Simulation summary

When Zr solute at the Σ17 (530)[001] symmetrical tilt GB in bcc Mo (substituting on the most compressed Mo site, one solute atom per 0.87 nm²) is calculated with DFT-r2SCAN (remark: this method missed its lab check), the impurity segregation energy with respect to the substitutional position in bulk Mo (negative = attractive) is 0.36 eV.